tetragonal ordered La4Ge2.5Sn0.5 [I-4], neutral Sn_Ge (site 1 of 2), supercell size: 28 atoms, reference: pure elements by r2SCAN meta-GGA -> defect formation enthalpy ΔH_f 0.24 eV
orthorhombic ordered W0.25Mo0.75S0.5Te1.5 [Imm2], neutral Te_Mo (next to 6 Te), supercell size: 24 atoms, reference: pure elements by r2SCAN meta-GGA (remark: doubtful: it includes the strain energy of another functional's geometry) -> defect formation enthalpy ΔH_f 3.68 eV
monoclinic NbWS3Te [Pm], neutral Te_W, supercell size: 36 atoms, reference: pure elements by optB86b-vdW (remark: doubtful: it includes the strain energy of another functional's geometry) -> defect formation enthalpy ΔH_f 3.61 eV
monoclinic ZrCo3Si2 [C2/m], neutral V_Si (7-fold site), supercell size: 36 atoms, reference: pure elements by PET-OMat-S (machine-learned potential) -> defect formation enthalpy ΔH_f 3.33 eV